Simulation summary

* the gas-phase ligand exchange GeH4 + SiCl4 → GeH3Cl + SiHCl3: ωB97M-V//ωB97X-D3(BJ) (remark: not checked against measurements) reaction enthalpy at 298 K 22.6 kJ/mol, Gibbs energy of reaction at 100 °C and 1 bar 11.6 kJ/mol, Gibbs energy of reaction at 200 °C and 1 bar 8.6 kJ/mol, Gibbs energy of reaction at 300 °C and 1 bar 5.7 kJ/mol, Gibbs energy of reaction at 400 °C and 1 bar 2.8 kJ/mol
* gas-phase abstraction reaction of Pt(CH₃)₂(CO)₂ with NH₂ to give Pt(CH₂)(CH₃)(CO)₂ and NH₃: PW6B95-D3(BJ)//ωB97X-D3(BJ) (remark: the same calculation in ωB97M-V missed its lab check on transition metals' reaction enthalpies) reaction enthalpy at 298 K -39.7 kJ/mol
* the gas-phase protolysis Ta(CH3)3(OH)Cl + H2O → Ta(CH3)3(OH)2 + HCl: ωB97M-V//ωB97X-D3(BJ) (remark: this method missed its lab check on transition metals' reaction enthalpies) reaction enthalpy at 298 K 17.6 kJ/mol, Gibbs energy of reaction at 100 °C and 1 bar 15.2 kJ/mol, Gibbs energy of reaction at 200 °C and 1 bar 14.6 kJ/mol, Gibbs energy of reaction at 300 °C and 1 bar 13.8 kJ/mol, Gibbs energy of reaction at 400 °C and 1 bar 12.9 kJ/mol
* gas-phase protolysis TaH2(CH3O)Cp2 + CH3OH → TaH(CH3O)2Cp2 + H2: r2SCAN-D4//ωB97X-D3(BJ) (remark: the same calculation in ωB97M-V missed its lab check on transition metals' reaction enthalpies) reaction enthalpy at 298 K -62.8 kJ/mol
* exchange reaction SiH₃OCH₃(g) + BH₃(g) → SiH₄(g) + BH₂OCH₃(g): CCSD(T)//ωB97X-D3(BJ) (remark: not checked against measurements) reaction enthalpy at 298 K -69.7 kJ/mol
* gas-phase proton-transfer reaction AlF₃ + HBr → AlBrF₂ + HF: ωB97M-V//ωB97X-D3(BJ) reaction enthalpy at 298 K 25.8 kJ/mol, Gibbs energy of reaction at 100 °C and 1 bar 22.8 kJ/mol, Gibbs energy of reaction at 200 °C and 1 bar 22.0 kJ/mol, Gibbs energy of reaction at 300 °C and 1 bar 21.1 kJ/mol, Gibbs energy of reaction at 400 °C and 1 bar 20.2 kJ/mol
* the gas-phase ligand exchange Sn(N(CH3)2)4 + SiH2Cl2 → Sn(N(CH3)2)3Cl + SiH2ClN(CH3)2: PBE0-D3(BJ)//ωB97X-D3(BJ) (remark: not checked against measurements) reaction enthalpy at 298 K -79.7 kJ/mol
* gas-phase proton-transfer reaction TaF₃I₂ + HI → TaF₂I₃ + HF: r2SCAN-D4//ωB97X-D3(BJ) (remark: the same calculation in ωB97M-V missed its lab check on transition metals' reaction enthalpies) reaction enthalpy at 298 K 44.7 kJ/mol
* gas-phase proton-transfer reaction Sn(CH₃)₂(NH₂)₂ + NH₃ → Sn(CH₃)(NH₂)₃ + CH₄: CCSD(T)//ωB97X-D3(BJ) reaction enthalpy at 298 K -24.1 kJ/mol
* gas-phase proton-transfer reaction AlH(CH₃)₂ + CH₃SH → AlH(CH₃S)(CH₃) + CH₄: CCSD(T)//ωB97X-D3(BJ) reaction enthalpy at 298 K -115.3 kJ/mol
* vapor-phase abstraction reaction of RhH(PF₃)₄ with chlorine atoms producing Rh(PF₃)₄ and HCl: r2SCAN-D4//ωB97X-D3(BJ) (remark: the same calculation in ωB97M-V missed its lab check on transition metals' reaction enthalpies) reaction enthalpy at 298 K -113.8 kJ/mol
* gas-phase silylation Co(acac)2 + Si2H6 → Co(SiH3)(acac) + SiH3OC(CH3)(CHC(CH3)(O)), acac: acetylacetonate: r2SCAN-D4//ωB97X-D3(BJ) (remark: not checked against measurements) reaction enthalpy at 298 K 135.6 kJ/mol
* exchange reaction Al(C₂H₅)(CH₃)Cl(g) + Zn(C₂H₅)₂(g) → Al(C₂H₅)₂Cl(g) + Zn(C₂H₅)(CH₃)(g): ωB97M-V//ωB97X-D3(BJ) (remark: not checked against measurements) reaction enthalpy at 298 K -3.6 kJ/mol, Gibbs energy of reaction at 100 °C and 1 bar -1.2 kJ/mol, Gibbs energy of reaction at 200 °C and 1 bar -0.6 kJ/mol, Gibbs energy of reaction at 300 °C and 1 bar 0.1 kJ/mol, Gibbs energy of reaction at 400 °C and 1 bar 0.7 kJ/mol
* gas-phase silylation Ti(N(CH3)2)2Cl2 + Si2H6 → Ti(N(CH3)2)2(SiH3)Cl + SiH3Cl: PBE0-D3(BJ)//ωB97X-D3(BJ) (remark: not checked against measurements) reaction enthalpy at 298 K 91.8 kJ/mol
* gas-phase proton-transfer reaction SiBr₂(NH₂)₂ + NH₃ → SiBr(NH₂)₃ + HBr: PW6B95-D3(BJ)//ωB97X-D3(BJ) reaction enthalpy at 298 K 28.0 kJ/mol
* the gas-phase protolysis BBr2OCH3 + CH3OH → BBr(OCH3)2 + HBr: PW6B95-D3(BJ)//ωB97X-D3(BJ) reaction enthalpy at 298 K -65.7 kJ/mol
* gas-phase proton-transfer reaction Pt(CH₃O)Cl(CO)₂ + CH₃OH → Pt(CH₃O)₂(CO)₂ + HCl: CCSD(T)//ωB97X-D3(BJ) (remark: the same calculation in ωB97M-V missed its lab check on transition metals' reaction enthalpies) reaction enthalpy at 298 K 75.8 kJ/mol
* exchange reaction Hf(CH₃O)₂(CH₃)₂(g) + Al(CH₃)₃(g) → Hf(CH₃O)(CH₃)₃(g) + Al(CH₃O)(CH₃)₂(g): PBE0-D3(BJ)//ωB97X-D3(BJ) (remark: not checked against measurements) reaction enthalpy at 298 K 49.5 kJ/mol
* gas-phase protolysis NiCp2 + CH3CH2OH → Ni(CH3CH2O)Cp + CpH: PW6B95-D3(BJ)//ωB97X-D3(BJ) (remark: the same calculation in ωB97M-V missed its lab check on transition metals' reaction enthalpies) reaction enthalpy at 298 K 97.0 kJ/mol
* gas-phase proton-transfer reaction SiH₂I₂ + HBr → SiH₂BrI + HI: CCSD(T)//ωB97X-D3(BJ) reaction enthalpy at 298 K -8.7 kJ/mol
* gas-phase silylation TaCp(CO)4 + SiH4 → Ta(SiH3)(CO)4 + CpH: PW6B95-D3(BJ)//ωB97X-D3(BJ) (remark: not checked against measurements; an atom bridges the metal and another atom in the product) reaction enthalpy at 298 K 278.4 kJ/mol
* gas-phase ligand exchange MoHCp(CO)3 + SiH3N(CH3)2 → Mo(N(CH3)2)Cp(CO)3 + SiH4: r2SCAN-D4//ωB97X-D3(BJ) (remark: not checked against measurements) reaction enthalpy at 298 K 109.7 kJ/mol
* the gas-phase protolysis Rh(EtCp)(CO)2 + CH3OH → Rh(CH3O)(CO)2 + EtCpH, EtCpH: 1-ethylcyclopentadiene: ωB97M-V//ωB97X-D3(BJ) (remark: this method missed its lab check on transition metals' reaction enthalpies) reaction enthalpy at 298 K 181.2 kJ/mol, Gibbs energy of reaction at 100 °C and 1 bar 169.5 kJ/mol, Gibbs energy of reaction at 200 °C and 1 bar 166.4 kJ/mol, Gibbs energy of reaction at 300 °C and 1 bar 163.5 kJ/mol, Gibbs energy of reaction at 400 °C and 1 bar 160.6 kJ/mol
* gas-phase reaction Hf(CH3O)(MeCp)2(CH3) + cyclo[OSiH2OSiH2OSiH2] → Hf(OSiH2OSiH2OSiH2CH3)(CH3O)(MeCp)2, second reactant: a molecular model of a siloxane ring of three Si; surface modeled: silica: r2SCAN-D4//ωB97X-D3(BJ) (remark: not checked against measurements) reaction enthalpy at 298 K -105.7 kJ/mol